r2SCAN predicts that interstitial Ge in C49 TiSi2 (Cmcm) has a volume change on inserting one Ge atom of 22.0 Å3 and a difference in total cell magnetic moment (with minus without one interstitial Ge atom) of 0.00 μB.